initially clean amorphous Al2O3 after adsorption of 7.2 HF/nm², removal of one surface atom as H2O(g), 1.11 nm² cell; RPBE//r2SCAN+rVV10 (remark: not checked against measurements; a rebuilt layer, which a real surface needn't reach; an upper bound; one patch of a glass that a learned potential made); ΔE_rem (minimum over sites found, any ligands supplied by the surface) 0.84 eV
gas-phase ion-pair formation e⁻ + cyclopentanone → C5H7O⁺ (SMILES O=C1[CH]CCC1) (rearranged) + H⁻ + e⁻; r2SCAN-D4//ωB97X-D3(BJ) (remark: not checked against measurements); 0 K thermochemical threshold energy 10.66 eV